{"compound": "the reaction CH2CO* + O* → CHCO* + OH* on Ru(10-11)", "method": "rev-vdW-DF2", "remark": "not checked against measurements", "reaction energy for separately adsorbed reactants and products [eV]": 0.36}
{"compound": "HF on F-precovered Mo(110) (7.1 F/nm²)", "system": "1.12 nm² cell", "method": "rev-vdW-DF2", "remark": "the layer rearranges into a higher form than its reference, and a lower one may exist; an adsorbed state may be short-lived", "Bader charge on the adsorbate (net) [e]": -0.01, "change in surface work function after adsorption [eV]": -0.20, "ω_max of the adsorbate (harmonic) [cm⁻¹]": 2701}
{"compound": "amorphous SiO2 surface bearing 4.1 OH groups per nm²", "system": "reaction [C2H3O2]* + Hf(OiPr)4 → OiPr* + [C2H3O2]Hf(OiPr)3 (Hf(OiPr)4 = tetraisopropoxohafnium) at a full inhibitor layer of acetic acid (bound by AcOH + OH* → C2H3O2* + H2O; 3.4 per nm²), less one molecule per cell,, 1.45 nm² cell", "method": "rev-vdW-DF2//r²SCAN+rVV10", "remark": "not checked against measurements; an unconfirmed saddle; one patch of a glass that a learned potential made; the slab has a lower form", "energy of the transition state with respect to the separated reactants [eV]": -0.66, "activation energy from the adsorbed state [eV]": 0.78}
{"compound": "interstitial O in amorphous InGaZnO4", "system": "at a site where it rests at charge 0 as a peroxide ion, with O bonded to Zn at 2.05 Å, Ga at 2.07 Å, and O bonded to Ga at 1.95 Å, Zn at 2.10 Å, In at 2.28 Å", "method": "HSE06", "remark": "a learned potential made the glass; not checked against measurements, and a related check on crystals missed; a single hole may be bound too weakly; one site in one model", "trap depth Ec − Et (0/−1) [eV]": 1.10, "trap depth Ec − Et (−1/−2) [eV]": 1.19, "trap level Et − Ev (0/−1) [eV]": 1.26, "trap level Et − Ev (−1/−2) [eV]": 1.17}
{"compound": "clean copper (111) surface", "system": "ordered monolayer of the thiol C6H6S (R-SH → RS* + ½ H2, R = phenyl)", "method": "optB88-vdW on rev-vdW-DF2 geometries", "remark": "not checked against measurements; without the metal adatoms that real thiolates bind; a small difference, which magnifies errors", "reaction energy per additional molecule as coverage goes from 3.64 to 4.55 nm⁻² (negative if favourable) [eV]": -1.2, "reaction energy per additional molecule as coverage goes from 4.55 to 5.21 nm⁻² (negative if favourable) [eV]": 0.5}
{"compound": "amorphous HfO2 with 6.7 OH per nm²", "system": "reaction O-H* + Hf(MeCp)2Me2 → O-Hf(MeCp)2Me* + CH4 (Hf(MeCp)2Me2 = dimethylbis(methylcyclopentadienyl)hafnium) at a full inhibitor layer of butanethiol (bound by BuSH + OH* → C4H9S* + H2O; 3.3 per nm²), 1.19 nm² cell", "method": "ωB97M-V//r²SCAN+rVV10", "remark": "not checked against measurements; a surface atom is drawn up, over an unknown barrier; an unconfirmed saddle; one patch of a glass that a learned potential made", "energy of the transition state with respect to the separated reactants [eV]": 1.40, "activation energy from the adsorbed state [eV]": 2.36, "inhibitor-induced shift in transition-state energy (inhibited minus uninhibited surface, each at its best site) [eV]": 1.84}
{"compound": "Si(100)-(2×1), with one NH2 and one H on each dimer, and every NH2 on the same side of the row", "system": "recoil ejection of Si(NH2) from the surface, kick along the outward normal to the group Si(NH2) as a whole, which has 3 Si-Si bonds to the surface and whose Si lies 2.25 Å below the highest atom, 1.18 nm² cell at 0 K", "method": "HSE06 on r²SCAN geometries", "remark": "the same calculation in r2SCAN missed its lab check on differences between elements' cohesive energies", "neutral Si(NH2) removal energy at frozen geometry [eV]": 6.28}
{"compound": "cubic TiN", "space_group": "Fm-3m", "system": "ledge along [011] on the (100)-oriented surface, unreconstructed, one layer high, from the vicinal (5 -1 1) surface with terraces 7.4 Å wide, lowest-energy edge termination in PBEsol at midway chemical potentials, whose least coordinated atom is N with 3 neighbours, with 0.5 more N atoms per period than the crystal and its terraces would have, mean over the N atoms with 5 neighbours within 2.53 Å", "method": "PBEsol", "displacement Δz from the ideal bulk site along the outward normal of the vicinal surface [Å]": 0.01, "mean bond-length relaxation (d − d_bulk)/d_bulk [%]": -0.2}
{"compound": "gas-phase ion-pair formation e⁻ + EtC≡CEt → CH3CH2CCCH2CH2⁺ (rearranged) + H⁻ + e⁻", "system": "parent molecule: 3-hexyne", "method": "PBE0-D3(BJ)//ωB97X-D3(BJ)", "remark": "not checked against measurements", "thermochemical threshold at 0 K [eV]": 10.05}
{"compound": "Si–N bond cleavage in Si(NH2)3-NHSi(CH3)3 (a cluster model of SiCN) by HF2⁻ in aqueous solution", "system": "3 further explicit waters, etchant at 1 mol/L, associative path", "method": "LC-ωPBE-D3(BJ)/SMD//B3LYP-D4", "remark": "this method missed its lab check; in ωB97M-V/SMD it lies below a neighboring minimum, so is no barrier from that side", "TS2 free energy referenced to the free reactants (H-transfer step, T = 25 °C) [kJ/mol]": 15.9}